Task: estimate the r2SCAN + transition-state theory with a kT/h prefactor result for a Si dangling bond (backed by two O and one Si) near the interface of SiO2 on Si0.75Ge0.25(110) strained to Si (1.4 Å into the amorphous SiO2 from interface 1, total charge 0, reaction: Si• + HF → Si-F + H) (remark: one path at one site in one model; not checked against measurements).
Answer: base-10 logarithm of the zero-point-corrected forward rate in s⁻¹ at 125 °C 4.4, base-10 logarithm of the zero-point-corrected forward rate in s⁻¹ at 400 °C 8.1, log10 of the ZPE-corrected reverse rate constant in s⁻¹ at 125 °C -10.2 and log10 of the ZPE-corrected reverse rate constant in s⁻¹ at 400 °C -0.5

Q: What does HISS + transition-state theory with a kT/h prefactor give for non-defect O atom near the interface of a-InGaZnO4 with an a-SiO2 overlayer (interface model 2) (2.9 Å into the amorphous SiO2 from interface 1, total charge +1, reaction: O-H → H on another O, sought towards the channel's middle) (remark: one path at one site in one model; may include a change elsewhere in the stack; more than one step, with one saddle converged; not checked against measurements)?
A: The base-10 logarithm of the zero-point-corrected forward rate in s⁻¹ at 125 °C is 4.2, the base-10 logarithm of the zero-point-corrected forward rate in s⁻¹ at 400 °C is 8.0, the log10 of the ZPE-corrected reverse rate constant in s⁻¹ at 125 °C is -25.5 and the log10 of the ZPE-corrected reverse rate constant in s⁻¹ at 400 °C is -9.6.

Q: What does r2SCAN + transition-state theory with a kT/h prefactor give for a silicon dangling bond backed by two Si and one Ge near the interface of HfO2/SiO2 on Si0.75Ge0.25(001) biaxially strained to Si (0.4 Å into the Si0.75Ge0.25 from interface 1, the upper (001) face of Si0.75Ge0.25 against SiO2, total charge 0, reaction: Si-H → bare Si + H in a nearby bond) (remark: one path at one site in one model; the same calculation in HSE06 missed its lab check)?
A: The base-10 logarithm of the zero-point-corrected forward rate in s⁻¹ at 125 °C is -17.2 and the base-10 logarithm of the zero-point-corrected forward rate in s⁻¹ at 400 °C is -4.7.

Task: estimate the HSE06 + transition-state theory with a kT/h prefactor result for an N-Si2 dangling bond near the polar GaN/Si3N4 interfaces (3.3 Å into the amorphous Si3N4 from interface 2, the N face, (000-1), of GaN against Si3N4, total charge 0, reaction: N-H → bare N + H on a nearby anion) (remark: one path at one site in one model; the reactants have a lower arrangement; not checked against measurements).
Answer: base-10 logarithm of the zero-point-corrected forward rate in s⁻¹ at 125 °C -7.2 and base-10 logarithm of the zero-point-corrected forward rate in s⁻¹ at 400 °C 1.2

Task: estimate the HSE06 + transition-state theory with a kT/h prefactor result for regular network In-O bond near the interface of a-In3GaZn2O8 with an a-HfO2 overlayer (2.3 Å into the amorphous In3GaZn2O8 from interface 1, total charge 0, reaction: In-O + H2 → In-H + H-O) (remark: one path at one site in one model; the bonds that change differ from those named; not checked against measurements).
Answer: base-10 logarithm of the zero-point-corrected forward rate in s⁻¹ at 125 °C 0.0, base-10 logarithm of the zero-point-corrected forward rate in s⁻¹ at 400 °C 5.5, log10 of the ZPE-corrected reverse rate constant in s⁻¹ at 125 °C 9.4 and log10 of the ZPE-corrected reverse rate constant in s⁻¹ at 400 °C 11.1

Task: estimate the LC-ωPBE + transition-state theory with a kT/h prefactor result for a near-interface Si dangling bond with three O neighbours in SiO2/Si(001) (model 3) (3.6 Å into the amorphous SiO2 from interface 2, total charge 0, reaction: Si• + H2 → Si-H + H) (remark: one path at one site in one model; the same calculation in HSE06 missed its lab check).
Answer: base-10 logarithm of the zero-point-corrected forward rate in s⁻¹ at 125 °C 7.8, base-10 logarithm of the zero-point-corrected forward rate in s⁻¹ at 400 °C 10.1, log10 of the ZPE-corrected reverse rate constant in s⁻¹ at 125 °C 10.3 and log10 of the ZPE-corrected reverse rate constant in s⁻¹ at 400 °C 11.6

Q: What does r2SCAN + transition-state theory with a kT/h prefactor give for an O vacancy near the interface of amorphous Al2O3 on bixbyite In2O3(001) (1.9 Å into the amorphous Al2O3 from interface 1, total charge +1, reaction: H in the O vacancy → the vacancy + H on a nearby anion) (remark: one path at one site in one model; not checked against measurements)?
A: The base-10 logarithm of the zero-point-corrected forward rate in s⁻¹ at 125 °C is -15.0 and the base-10 logarithm of the zero-point-corrected forward rate in s⁻¹ at 400 °C is -3.3.

Task: estimate the HSE06 + transition-state theory with a kT/h prefactor result for missing O atom near the interface of a Si4O5N2 film on Si(001) (1.9 Å into the amorphous Si4O5N2 from interface 1, total charge +1, reaction: Si-H-Si → Si-Si + H on a nearby anion) (remark: one path at one site in one model; not checked against measurements).
Answer: base-10 logarithm of the zero-point-corrected forward rate in s⁻¹ at 125 °C -10.3, base-10 logarithm of the zero-point-corrected forward rate in s⁻¹ at 400 °C -0.6, log10 of the ZPE-corrected reverse rate constant in s⁻¹ at 125 °C -16.2 and log10 of the ZPE-corrected reverse rate constant in s⁻¹ at 400 °C -4.1